Calculated properties

tetragonal SnCu2Au2 (P4/mbm), neutral copper vacancy, 30-atom simulation cell, with respect to the elemental phases; DFT-r2SCAN (remark: doubtful); E_form 0.08 eV